Calculated properties

Compound & Space group & Theory & Dense-line contrast of the mask [%] & Reticle-induced offset in best focus between two pitches [nm] \\
\hline
rhombohedral Al$_{5}$Se$_{8}$ & #166 & Meep, on r2SCAN+rVV10 & 97.6 & 5.9 \\